First-principles data

## bare Cu(111) versus bare amorphous Al2O3, initial uptake of HfCl4 after the inhibitor (dimethylamino)trimethylsilane (100 Pa; a layer with a one-molecule gap in each cell wherever it stays, which leaves bare Al2O3 with none), partial pressure of the precursor: 10 Pa
transition-state theory on r²SCAN+rVV10 (no better than guessing on published processes) results
remark: this method missed its lab check on sticking probabilities; first steps on ideal surfaces, not a film's selectivity; one patch of a glass that a learned potential made; the limits are for a further step that takes 1 s or no time; this approach missed its lab check on selectivity; uptake on bare Al2O3 may be too high
lower limit of log10 of the uptake rate on Cu(111) over that on bare Al2O3 (150 °C): -3.0
lower limit of log10 of the uptake rate on Cu(111) over that on bare Al2O3 (250 °C): -5.5
lower limit of log10 of the uptake rate on Cu(111) over that on bare Al2O3 (350 °C): -7.2
upper limit of log10 of the uptake rate on Cu(111) over that on bare Al2O3 (150 °C): 0.0
upper limit of log10 of the uptake rate on Cu(111) over that on bare Al2O3 (250 °C): 0.0
upper limit of log10 of the uptake rate on Cu(111) over that on bare Al2O3 (350 °C): 0.0